Simulation summary

WCo3Ge4(10-11) slab (R3)
functional: r2SCAN
NH3 adsorption energy ΔE_ads in the molecular state from r2SCAN: -0.87 eV

PtRuSbTe3 (P21)
functional: r²SCAN+rVV10
cell volume per atom: 23 Å³/atom

La2NSeF (P21/m)
functional: r2SCAN
total magnetic moment per atom: 0.0 Bohr magnetons per atom

KSn2I4Br (P2_1/c)
functional: r2SCAN
ΔEf: -0.9 eV/atom

Ag2HfCl6 (P-31m), (0001) surface
functional: HSE06, as a correction to r²SCAN+rVV10
HSE06 ionization potential: 7.90 eV
E_vac − EC (HSE06): 3.88 eV

Sc5InN5 (P4/mmm)
functional: r2SCAN
G-modulus: 85 GPa
Young's modulus E: 208 GPa

GaAsO4 (C2221)
functional: r²SCAN+rVV10
electron effective mass m*: 0.45 m₀

Sb2TeSe2 (R3m)
functional: r²SCAN+rVV10
G-modulus: 21 GPa
Young's modulus E: 52 GPa